Compound; Symmetry; System; Method; Result
InGaSe2; P3m1; +3% uniaxial strain along [11-20]; rev-vdW-DF2; "lattice constant a 3.924 Å; lattice constant c 32.54 Å; density 5.147 g/cm³; mean distance to the nearest neighbour 2.574 Å; shortest distance from In to its first shell of neighbours 2.635 Å; longest distance from In to its first shell of neighbours 2.799 Å"
HfGeO4; Cmmm; on the lattice of HfSnO4; HSE06@PBE; computed band gap 2.22 eV